Relaxed structures from a DFT study of Cl on As's site in GaAs (F-43m)

They can include metastable forms and reference structures, such as a clean host or a free molecule. Learned potentials proposed many of the starting structures, and made any amorphous part.

A periodic cell (As107ClGa108, charge +1, net moment 1 μB), relaxed in HSE06:
216
Lattice="0 0 -17.0037 17.0042 0 0 0 -17.0043 0" pbc="T T T"
Ga 14.166 -14.169 -17.002
Ga 16.998 -11.327 -17
Ga 5.67 -5.674 -17.001
Ga 8.514 -2.843 -17
Ga 5.71 0 -17.001
Ga 16.886 -16.83 -16.83
Ga 3.009 -2.95 -16.831
As 7.099 -15.58 -15.579
As 12.753 -15.591 -15.591
As 9.924 -12.753 -15.586
As 15.587 -12.754 -15.589
As 4.26 -12.742 -15.58
As 1.417 -9.918 -15.588
As 7.087 -9.916 -15.586
As 12.753 -9.921 -15.589
As 4.249 -7.087 -15.591
As 9.919 -7.088 -15.589
As 15.586 -7.088 -15.591
As 1.385 -4.257 -15.594
As 7.088 -4.254 -15.588
As 12.752 -4.255 -15.591
As 15.583 -1.452 -15.593
As 9.923 -1.419 -15.587
As 1.453 -15.537 -15.535
As 4.308 -1.386 -15.532
Ga 5.674 -14.167 -14.166
Ga 11.34 -14.169 -14.168
Ga 2.836 -11.328 -14.167
Ga 8.505 -11.336 -14.17
Ga 14.167 -11.336 -14.171
Ga 5.672 -8.502 -14.168
Ga 11.336 -8.505 -14.172
Ga 17.002 -8.503 -14.172
Ga 2.839 -5.674 -14.17
Ga 8.506 -5.676 -14.17
Ga 14.169 -5.672 -14.176
Ga 11.337 -2.84 -14.172
Ga 8.514 -0.001 -14.166
Ga 14.166 0.001 -14.17
Ga 16.997 -14.137 -14.136
Ga 0.008 -2.829 -14.145
Ga 5.707 -2.846 -14.133
Ga 2.839 0 -14.13
As 9.924 -15.586 -12.752
As 15.587 -15.589 -12.753
As 7.089 -12.752 -12.752
As 12.754 -12.754 -12.754
As 4.254 -9.916 -12.753
As 9.92 -9.92 -12.754
As 15.587 -9.921 -12.757
As 1.415 -7.085 -12.758
As 7.086 -7.086 -12.754
As 12.753 -7.087 -12.758
As 4.252 -4.254 -12.752
As 9.919 -4.254 -12.756
As 15.585 -4.255 -12.756
As 12.755 -1.422 -12.757
As 4.261 -15.58 -12.741
As 1.425 -12.739 -12.739
As 1.419 -1.417 -12.735
As 7.103 -1.411 -12.738
Ga 16.998 -17.001 -11.326
Ga 2.836 -14.166 -11.327
Ga 8.505 -14.171 -11.335
Ga 14.166 -14.172 -11.335
Ga 5.67 -11.336 -11.335
Ga 11.336 -11.338 -11.337
Ga 17 -11.332 -11.332
Ga 2.836 -8.502 -11.338
Ga 8.503 -8.505 -11.337
Ga 14.168 -8.506 -11.341
Ga -0.001 -5.672 -11.336
Ga 5.67 -5.676 -11.334
Ga 11.335 -5.674 -11.341
Ga 2.84 -2.843 -11.326
Ga 8.51 -2.841 -11.331
Ga 14.169 -2.838 -11.336
Ga 5.674 -0.001 -11.326
Ga 11.339 -0.002 -11.337
As 1.417 -15.587 -9.918
As 7.088 -15.586 -9.916
As 12.753 -15.589 -9.921
As 4.254 -12.753 -9.916
As 9.92 -12.755 -9.92
As 15.586 -12.757 -9.922
As 1.419 -9.924 -9.925
As 7.086 -9.92 -9.92
As 12.753 -9.922 -9.922
As 4.251 -7.088 -9.921
As 9.918 -7.088 -9.922
As 15.585 -7.092 -9.926
As 1.416 -4.257 -9.92
As 7.084 -4.254 -9.921
As 12.749 -4.256 -9.926
As 4.253 -1.419 -9.918
As 9.917 -1.418 -9.923
As 15.584 -1.42 -9.92
Ga 5.672 -14.169 -8.501
Ga 11.336 -14.174 -8.504
Ga 17.001 -14.173 -8.503
Ga 2.836 -11.337 -8.502
Ga 8.503 -11.338 -8.504
Ga 14.167 -11.342 -8.506
Ga 5.668 -8.505 -8.504
Ga 11.334 -8.507 -8.506
Ga 17.002 -8.516 -8.515
Ga 2.833 -5.676 -8.505
Ga 8.499 -5.674 -8.505
Ga 14.166 -5.676 -8.511
Ga 5.668 -2.84 -8.503
Ga 11.327 -2.84 -8.513
Ga 16.996 -2.845 -8.507
Ga 2.833 -0.003 -8.506
Ga 8.504 -0.002 -8.501
Ga 14.165 -0.005 -8.504
As 4.249 -15.592 -7.087
As 9.919 -15.589 -7.087
As 15.586 -15.591 -7.088
As 1.414 -12.757 -7.086
As 7.086 -12.754 -7.086
As 12.752 -12.758 -7.088
As 4.251 -9.921 -7.087
As 9.918 -9.922 -7.088
As 15.584 -9.926 -7.093
As 1.415 -7.104 -7.106
As 7.082 -7.087 -7.087
As 12.75 -7.09 -7.091
As 4.249 -4.255 -7.088
As 9.914 -4.256 -7.091
As 15.58 -4.261 -7.094
As 1.412 -1.422 -7.096
As 7.083 -1.422 -7.085
As 12.737 -1.421 -7.103
Ga 2.838 -14.17 -5.675
Ga 8.505 -14.172 -5.674
Ga 14.168 -14.176 -5.672
Ga -0.001 -11.336 -5.673
Ga 5.669 -11.336 -5.674
Ga 11.334 -11.342 -5.673
Ga 2.832 -8.504 -5.676
Ga 8.499 -8.506 -5.673
Ga 14.165 -8.512 -5.676
Ga 5.664 -5.672 -5.672
Ga 11.33 -5.676 -5.675
Ga 16.995 -5.697 -5.695
Ga 2.803 -2.86 -5.685
Ga 8.504 -2.838 -5.672
Ga 14.147 -2.847 -5.694
Ga 5.671 0.001 -5.674
Ga 11.336 -0.005 -5.675
Ga 16.98 -0.034 -5.683
As 1.384 -15.592 -4.258
As 7.087 -15.589 -4.254
As 12.752 -15.591 -4.254
As 4.251 -12.754 -4.253
As 9.918 -12.757 -4.254
As 15.584 -12.755 -4.256
As 1.415 -9.92 -4.257
As 7.083 -9.921 -4.254
As 12.748 -9.926 -4.256
As 4.249 -7.088 -4.254
As 9.914 -7.092 -4.255
As 15.579 -7.095 -4.262
As 1.393 -4.278 -4.281
As 7.084 -4.255 -4.255
As 12.746 -4.261 -4.26
As 4.247 -1.452 -4.258
As 9.92 -1.42 -4.257
As 15.563 -1.443 -4.277
Ga 3.01 -16.83 -2.954
Ga 2.802 -5.682 -2.861
Ga 16.982 -2.864 -2.858
Ga 14.157 -0.034 -2.861
Ga 8.514 -17.001 -2.842
Ga 11.337 -14.173 -2.839
Ga 0.007 -14.144 -2.83
Ga 5.705 -14.137 -2.844
Ga 2.84 -11.327 -2.843
Ga 8.508 -11.332 -2.84
Ga 14.168 -11.336 -2.838
Ga 5.668 -8.503 -2.839
Ga 11.326 -8.516 -2.838
Ga 16.996 -8.508 -2.845
Ga 8.504 -5.672 -2.837
Ga 14.145 -5.697 -2.846
Ga 5.695 -2.829 -2.828
Ga 11.333 -2.845 -2.844
As 15.582 -15.592 -1.452
As 4.246 -4.257 -1.451
As 9.922 -15.587 -1.419
As 4.305 -15.537 -1.383
As 12.754 -12.757 -1.422
As 1.418 -12.735 -1.418
As 7.101 -12.738 -1.412
As 4.252 -9.918 -1.419
As 9.915 -9.924 -1.417
As 15.583 -9.92 -1.421
As 1.412 -7.094 -1.424
As 7.082 -7.085 -1.422
As 12.734 -7.104 -1.421
As 9.92 -4.257 -1.42
As 15.559 -4.278 -1.443
As 7.105 -1.417 -1.417
As 12.744 -1.422 -1.424
Cl 1.742 -1.103 -1.095
Ga 8.513 -14.166 -0.001
Ga 2.837 -14.131 0.001
Ga 5.673 -11.327 -0.001
Ga 11.338 -11.337 -0.001
Ga 2.832 -8.505 -0.004
Ga 8.502 -8.502 -0.001
Ga 14.164 -8.504 -0.004
Ga 11.335 -5.676 -0.004
Ga 16.979 -5.683 -0.034
Ga 14.155 -2.86 -0.033
Ga 11.334 -0.003 -0.003
